RPBE on rescaled r²SCAN geometries gives a free-standing 0.7 nm thick (110) film of Nb (space group Im-3m) (3 atomic layers, with 6.4 H atoms/nm² adsorbed in an ordered layer on the top face) (remark: not checked against measurements) an adsorption energy per H atom (against ½ H2, negative if bound, without zero-point energy) of -0.80 eV.